Computed values

When PdPt3Sn4 [Pm, No. 6] is calculated with revTPSS (remark: doubtful: it includes the strain energy of another functional's geometry), the mixing enthalpy with respect to Pnma PdSn and Pnma PtSn is -7.066 meV per atom.